Simulation summary

r2SCAN+rVV10 predicts that In3AlBi4 in P-43m has a formation enthalpy of 0.06 eV/atom.
r²SCAN predicts that Ba4UN4 in C2 has a formation enthalpy of -0.95 eV/atom.
HSE gives Ca14CdZnO16 in P4/mmm a formation enthalpy of -2.76 eV/atom.
r²SCAN predicts that CrB-type VB has a formation enthalpy of -0.92 eV/atom. In experiments on VB (Cmcm), the formation enthalpy is -138.49 kJ/mol (298 K).
r²SCAN gives Ca3AuGe3 in Pmmn a formation enthalpy of -0.71 eV/atom.
r2SCAN+rVV10 predicts that CsAs2Te4 in P1 has a formation enthalpy of -0.29 eV/atom.
r²SCAN predicts that Rh2SnAs in P-6m2 has a formation enthalpy of -0.44 eV/atom.
HSE predicts that LiTlPbO4 in Imma has a formation enthalpy of -0.96 eV/atom.
r²SCAN gives Heusler ScPd2Al in Fm-3m a formation enthalpy of -0.96 eV/atom.
r2SCAN+rVV10 gives Bi4Se3S3 in Pmc21 a formation enthalpy of -0.44 eV/atom.
r²SCAN gives Bi4Mn3ScO12 in C2 a formation enthalpy of -1.88 eV/atom.
optB86b-vdW gives Hf2ON in P-3m1 a formation enthalpy of -2.20 eV/atom.